α-cristobalite SiO2(101) surface with 4.9 single silanol groups per nm², O atom (in C4H10AlO3; bonded to O and C; accepting an H bond from O) of the adsorbed product of the step O-AlEt2* + O3 → O-AlEt(CH2CH2-OOOH)* (earlier: AlEt3 monomer binds at O-H and loses Et as C2H6), coverage = 0.61/nm2 by PBEsol ΔSCF on r2SCAN+rVV10 geometries (remark: not checked against measurements; the product may have lower forms; less sure, as electrons probably drifted into a level that the hole pulls down) => O 1s binding energy shift relative to O bonded to O in gas-phase O3 -2.92 eV